Simulation summary

Q: What does vdW-DF3-opt2 give for WPtNi (I4mm)?
A: The density of states within about 0.2 eV of the Fermi energy is 0.857 states/eV per atom and the average v<sub>F</sub> is 3.897 10⁵ m/s.

Task: estimate the HSE06 result for the Ta<sub>6</sub>WMo(100) surface (I4/mmm) (11.4 Å thick).
Answer: computed energy band gap 0.00 eV

Task: estimate the PBEsol result for Mg<sub>2</sub>AsP<sub>7</sub> (P1).
Answer: lowest photon energy hν with α ≥ 10 μm⁻¹ 1.950 eV, R(589 nm) 37.61 %, index of refraction n for 589 nm light 4.080, imaginary part of the refractive index at 589 nm 0.594, index of refraction n for 193 nm light 1.618 and imaginary part of the refractive index at 193 nm 2.786

Task: estimate the r2SCAN result for a neutral Mo antisite on the Ti site in TiMo<sub>2</sub>TaSi<sub>4</sub> (Pmm2) (32 atoms/cell).
Answer: mean outward displacement of first-shell atoms from the defect site -0.011 angstrom and greatest distance moved by any host atom 0.053 angstrom